Ca₈Ga₁₂O₂₅(O₂) (Cmm2), (130) surface plane
functional: DFT (r2SCAN)
surface energy: 1.22 J m-2

Zr₃Ru₂OsB₃(301̄) slab (P2/m)
functional: DFT (r2SCAN)
surface energy: 3.05 J m-2

Mo₆C₅(0001) slab (P6₃/mmc)
functional: DFT (r2SCAN)
surface energy: 2.52 J m-2

SrBiSbO₆(21̄1̄2) slab (P312)
functional: DFT (r2SCAN)
surface energy: 0.95 J m-2

Ca₅LuGe₃(051) slab (Imm2)
functional: DFT-PBEsol
surface energy: 0.69 J m-2

TaNbB2 (Amm2), (113) surface
functional: DFT (r2SCAN)
surface energy: 3.50 J m-2

Sn₂PBr(101̄4) slab (R3̄m)
functional: r2SCAN+rVV10
surface energy: 0.31 J m-2

CsTa₃O₆(0001) slab (R3̄)
functional: r2SCAN+rVV10
remark: may be polar
surface energy: 0.74 J m-2

RbWO₃(211) slab (Pm3̄m)
functional: r2SCAN+rVV10
surface energy: 1.15 J m-2

Ti₂Fe₄AlSiH(011) slab (Pmmm), spin polarization neglected
functional: DFT (r2SCAN)
surface energy: 3.00 J m-2

V₃WRe₅Al(107) slab (I4/mmm)
functional: DFT (LDA)
surface energy: 3.78 J m-2

AgAu₂ScGa₂O₆(100) slab (C2/m)
functional: DFT (r2SCAN)
surface energy: 0.79 J m-2

cesium orthotitanate(211) slab (P4₂/nmc)
functional: DFT (r2SCAN)
surface energy: 0.24 J m-2

ZrNiB₂(111) slab (Cmcm), spin polarization neglected
functional: DFT (r2SCAN)
surface energy: 2.77 J m-2

Ti₂GaAl₄Ge(110) slab (Cmmm)
functional: DFT-PBEsol
surface energy: 1.51 J m-2

EuZrSi₂O₇(100) slab (C2)
functional: DFT (r2SCAN)
surface energy: 1.49 J m-2